DFT results

crystal & case & theory & remark & result \\
\hline
conversion of Al(CH$_3$CH(CH$_2$)CH$_3$)(acac)* to Al(acac)* plus CH$_3$CH(CH$_2$)CH$_3$* on a NiAl(110) slab with a mixed Al/Ni top layer & acac: acetylacetonate & optB88-vdW//rev-vdW-DF2 & the same calculation in rev-vdW-DF2 missed its lab check & E$_a$ from the adsorbed reactant 0.98 eV \\
the reaction (CH3)2NNH2* → N(CH3)2* + NH2* on Ir(111) & - & optB88-vdW//rev-vdW-DF2 & the same calculation in rev-vdW-DF2 missed its lab check & E$_a$ from the adsorbed reactant 0.17 eV; transition-state energy relative to the gas-phase reactant -1.66 eV \\
reaction MoO(PhMe)* → Mo(PhMe)* + O* on Mo(110) & - & rev-vdW-DF2 & this method missed its lab check; the saddle has no imaginary mode on a rigid slab & E$_a$ from the adsorbed reactant 0.78 eV \\
the reaction SiFI3* → SiFI2* + I* on Si-terminated tetragonal WSi2(112) & - & r2SCAN+rVV10//rev-vdW-DF2 & the same calculation in rev-vdW-DF2 missed its lab check; the saddle is mainly another motion than the bond's breaking & E$_a$ from the adsorbed reactant 0.37 eV; transition-state energy relative to the gas-phase reactant -0.39 eV \\